DFT results

## α-cristobalite SiO2(101) with 4.9 single silanols per nm², surface O atom (bonded to Si, and to Mo of the adsorbate; 0.3 Å below the adsorbate-free surface's top heavy atom) beside the adsorbed product of the step O-SiMe3* + MoO2Cl2 → O-MoO2Cl* + SiMe3Cl (earlier: SiMe3(NMe2) binds at O-H and loses NMe2 as HNMe2), coverage 0.61 per nm²
r2SCAN ΔSCF on r2SCAN+rVV10 geometries results
remark: its lab check passed, but had no case like this; the product may have lower forms
O 1s binding energy (referenced to the vacuum level of the adsorbate-free surface, calibrated to one measured line): 537.80 eV
ΔBE(O 1s) vs. the substrate peak: -0.17 eV
initial-state part of BE(O 1s) − BE(substrate O 1s): 0.63 eV
final-state term of ΔE_B(O 1s) relative to the substrate peak: -0.80 eV

## amorphous HfO2 with 6.7 OH per nm², surface O atom (bonded to H and Hf, and to Al of the adsorbate; donating an H bond to O; 1.3 Å below the adsorbate-free surface's top heavy atom) beside intact adsorbed AlEt3, coverage 0.84 per nm²
r2SCAN ΔSCF on r2SCAN+rVV10 geometries results
remark: its lab check passed, but had no case like this; one small patch, and a learned potential made the glass
O 1s binding energy (referenced to the vacuum level of the adsorbate-free surface, calibrated to one measured line): 535.99 eV
ΔBE(O 1s) vs. the substrate peak: 1.65 eV
initial-state part of BE(O 1s) − BE(substrate O 1s): 0.64 eV
final-state term of ΔE_B(O 1s) relative to the substrate peak: 1.01 eV